Computed values

## amorphous SiO2 with 4.1 Si-CH3 per nm², C atom (in C5H8O2; bonded to O and 3 C; C-O 1.40 Å, C-C 1.50 to 1.52 Å) of reacted acetylacetone (enol) (turned into C6H11O2 (with CH3 from the slab, on Si)), coverage 0.69 per nm²
r2SCAN on r2SCAN+rVV10 geometries results
remark: one small patch, and a learned potential made the glass; other products may be lower
Bader charge of C (ground state): 0.53 e
Bader charge of C (with the core hole, counting its charge): -0.53 e
adsorbate's gain of Bader electrons with the core hole (which overstates the charge transfer): 0.24

## hydroxylated α-Al2O3(0001) termination with 15.3 μ-OH/nm², C atom (in C3H8HfN; bonded to 3 H and N) of the adsorbed product of the step O-H* + (O)2Hf(NEtMe)2* → (O)3Hf(NEtMe)* + HNEtMe (earlier: Hf(NEtMe)4 binds at O-H and loses NEtMe as HNEtMe, then the grafted group loses NEtMe as HNEtMe to another O-H), coverage 0.73 per nm²
r2SCAN on r2SCAN+rVV10 geometries results
remark: the product may have lower forms
Bader charge of C (ground state): 0.36 e
Bader charge of C (with the core hole, counting its charge): -0.75 e
adsorbate's gain of Bader electrons with the core hole (which overstates the charge transfer): 0.16

## uncovered (111) face of CoSi2 with a terminal silicon–cobalt–silicon trilayer, C atom (bonded to 2 H and C, and to Si of the surface; one of 2 alike) of intact adsorbed C2H4, coverage 0.91 per nm²
r2SCAN on r2SCAN+rVV10 geometries results
Bader charge of C (ground state): -0.60 e
Bader charge of C (with the core hole, counting its charge): -1.31 e
adsorbate's gain of Bader electrons with the core hole (which overstates the charge transfer): 0.53

## Ru(0001) slab with H adatoms in threefold fcc sites at full monolayer coverage, C atom (bonded to 2 C, and to 2 Ru of the surface) of intact adsorbed 3-hexyne, coverage 0.99 per nm²
r2SCAN on r2SCAN+rVV10 geometries results
remark: at best metastable, as a reacted form is lower; a bond of the surface opens
Bader charge of C (ground state): -0.24 e
Bader charge of C (with the core hole, counting its charge): -1.09 e
adsorbate's gain of Bader electrons with the core hole (which overstates the charge transfer): 0.99